## L11 PtAg
PBEsol results
volume per atom: 15.6 Å³ per atom

## NiAl2 (P-3m1)
MACE-MPA-0 (machine-learned potential) results
volume per atom: 13.8 Å³ per atom